Simulation summary

DFT-HSE06 gives the complex formed by a native O interstitial and W replacing Hf in ZrHfO4 (Pc, monoclinic) (polar orthorhombic phase, Hf and Zr in alternate (001) planes, charge -2, spin 1, about C1 symmetry, nucleus: Zr with 8 O at 2.06 to 2.87 Å, 3.51 Å from the atom with the most spin) a net spin on the atom (in its Voronoi cell) of 0.004 electrons, a net s spin on the atom (in its PAW sphere) of 0.002 electrons and a net d spin on the atom (in its PAW sphere) of 0.003 electrons. DFT-HSE06 predicts that P on Si's site next to a vacancy of Si in 3C-SiC (F-43m) (3C polytype, charge -1, spin 1, about Cs symmetry, nucleus: Si with 4 C at 1.83 to 1.91 Å, 3.66 Å from the atom with the most spin, mean of 2 alike) has a net spin on the atom (in its Voronoi cell) of 0.009 electrons, a net s spin on the atom (in its PAW sphere) of -0.002 electrons, a net p spin on the atom (in its PAW sphere) of -0.005 electrons and a net d spin on the atom (in its PAW sphere) of 0.009 electrons. DFT-HSE06 predicts that the complex formed by Ta replacing Hf and Al replacing Hf in polar orthorhombic HfO2 (Pca21, orthorhombic) (charge -1, spin 1/2, about C1 symmetry, nucleus: Ta with 7 O at 1.97 to 2.33 Å, part of the defect and with the most spin) (remark: the electron may be partly the host's own) has a net spin on the atom (in its Voronoi cell) of 0.715 electrons, a net s spin on the atom (in its PAW sphere) of 0.084 electrons, a net p spin on the atom (in its PAW sphere) of 0.001 electrons, a net d spin on the atom (in its PAW sphere) of 0.709 electrons and a net f spin on the atom (in its PAW sphere) of 0.001 electrons.